Computed values

Within DFT-HSE06, Ga on Si's site next to Pt on Si's site in diamond cubic Si (space group Fd-3m) (charge 0, spin 1/2, about Cs symmetry, nucleus: Si with 4 Si at 2.35 to 2.36 Å, 5.99 Å from the atom with the most spin, mean of 2 alike) (remark: the isotropic part lacks core polarization) is found to have a principal ²⁹Si hyperfine value (smallest in size) of -10.6 MHz, a principal ²⁹Si hyperfine value (middle in size) of -11.0 MHz and a principal ²⁹Si hyperfine value (largest in size) of -18.0 MHz.

Within DFT-HSE06, a pair made of a P-on-Si substitution and the Si vacancy in 3C-carborundum (space group F-43m, cubic) (3C polytype, charge -1, spin 1, about Cs symmetry, nucleus: Si with 4 C at 1.83 to 1.91 Å, 1.83 Å from the atom with the most spin, mean of 2 alike) (remark: the isotropic part lacks core polarization) is found to have a principal ²⁹Si hyperfine value (smallest in size) of 10.9 MHz, a principal ²⁹Si hyperfine value (middle in size) of 11.7 MHz and a principal ²⁹Si hyperfine value (largest in size) of 12.4 MHz.

A Pd-on-Si substitution in beta-trisilicon tetranitride (charge -2, spin 1, about Cs symmetry, nucleus: Si with 4 N at 1.66 to 1.75 Å, 3.19 Å from the atom with the most spin, mean of 2 alike) was studied in DFT-HSE06 (remark: the isotropic part lacks core polarization), where its principal ²⁹Si hyperfine value (smallest in size) equals 2.93 MHz, its principal ²⁹Si hyperfine value (middle in size) equals 4.54 MHz and its principal ²⁹Si hyperfine value (largest in size) equals 5.29 MHz.